DFT results

When the (101) LuAg4 surface (space group I4/m, #87) (thickness t = 10.5 Å) is calculated with r²SCAN, the computed E_gap is 0.00 eV. When SrAgO2 (space group P4/mmm, #123) is calculated with HSE06, the average DOS within approximately ±0.4 eV of the Fermi level is 0.129 states/eV per atom, the arithmetic mean of the Voigt and Reuss shear moduli is 50.41 GPa, the Young's modulus (Voigt–Reuss–Hill average) is 129.8 GPa, the Poisson's ratio (Hill) is 0.288, the polycrystalline longitudinal elastic wave velocity v_l is 5.160 km/s and the speed of sound (shear waves, polycrystal) is 2.817 km/s. We ran r2SCAN+D3(BJ) on the (001) surface of GaAl2PAs2 (space group Immm) (11.3 Å film) and found that its work function is 4.67 eV. We ran PET-OMat-S (machine-learned potential) on Au5Cu4Ga2 (space group C2/m, #12) and found that its arithmetic mean of the Voigt and Reuss shear moduli is 19.24 GPa, its Young's modulus (Voigt–Reuss–Hill average) is 54.79 GPa, its Poisson's ratio (Hill) is 0.424, its polycrystalline longitudinal elastic wave velocity v_l is 3.290 km/s, its speed of sound (shear waves, polycrystal) is 1.196 km/s and its Debye characteristic temperature from elastic data is 162.3 K. We ran HSE06 on Al on the Cu site in potassium copper trifluoride (space group Pm-3m, #221) (site fraction 1/7) (remark: doubtful: the cells may differ in a second way, such as a distortion that only some of them made, so their differences needn't come from the stated change) and found that its energy of substitution is -10.30 eV. We ran HISS on the (110) strontium orthosilicate surface (space group P2_1/m, #11) (thickness t = 7.7 Å) and found that its conduction band minimum below the vacuum level is 0.80 eV. We ran optB86b-vdW on Ta on the Al site (site 2 of 2) in D022 vanadium trialuminide (site fraction 1/27) and found that its average DOS within approximately ±0.4 eV of the Fermi level is 0.423 states/eV per atom. When Ti on the Y site in YFeAl4 (space group Pmma, #51) (site fraction 1/4) is calculated with TPSS (remark: doubtful: it includes the strain energy of another functional's geometry), the energy of substitution is 1.41 eV. We ran PBEsol on Zr2CoNi3Ge3 (space group Amm2, #38) and found that its computed E_gap is 0.00 eV. When the (110) FrInO2 surface (space group I-42d, #122) (thickness t = 20.2 Å) is calculated with MS-PBEl (remark: doubtful: it includes the strain energy of another functional's geometry), the surface energy γ is 0.56 J m-2. When HfIrRhSn (space group I-4m2, #119) is calculated with r2SCAN+SOC (remark: doubtful: the average over energy may be far from the value at the Fermi level itself, and can even change the other way), the average DOS within approximately ±0.4 eV of the Fermi level is 0.347 states/eV per atom. When the (11-20) Co3Ni2 surface (space group R-3m, #166) (thickness t = 3.7 Å) is calculated with PBEsol+SOC, the magnetic moment per atom is 1.35 μB/atom.